A Ba vacancy defect in Ba3As14 (P21/c) (site 4e at 0.18 0.16 0.37, in the growth that favours it most) was studied in r2SCAN+rVV10 with HSE06 band edges (remark: further charges may be stable), where its formation energy at the VBM for charge state +2 equals 1.24 eV, its formation energy at the VBM for charge state +1 equals 1.89 eV, its formation energy at the VBM for charge state 0 equals 1.79 eV and its formation energy at the VBM for charge state -2 equals 3.24 eV. Within HSE06 hybrid DFT, a Se interstitial in Rb2CuTaSe4 (Fddd) is found to have a (+1/0) thermodynamic transition level above the valence band edge of 0.21 eV, a donor ionization energy (+1/0) of 2.69 eV, an acceptor ionization energy (0/-1) of 2.44 eV and a (0/-1) thermodynamic transition level below the conduction band edge of 0.47 eV. GaMo4S8 (R3m) was studied in r2SCAN meta-GGA, where its calculated electronic band gap equals 0.32 eV. The (01-12) facet of GaMoF6 (R-3) (F-terminated, with 2 F beneath, from the bulk band edges) was studied in r2SCAN+U, where its ionization energy equals 8.93 eV.